formula; symmetry; method; remark; magnetization M [μ_B/atom]
Ba3MgIr2O9; P63/mmc, no. 194; PBEsol; -; 0.00
Cu16Zn8Sn7ReS32; I-4, no. 82; r2SCAN; the magnetic order is undecided; 0.02
K4As2Se5; P21/c, no. 14; r2SCAN; -; 0.00
VNiSi; Pnma, no. 62; r2SCAN; -; 0.00
Ca3Cu2Zn3; Cmcm, no. 63; r2SCAN; -; 0.00
Li2W2O7; P-1; HSE06; -; 0.00
Li2AgIn2; R-3m, no. 166; r2SCAN; -; 0.00
Cu7Zn4Ge; P1, no. 1; r2SCAN; -; 0.00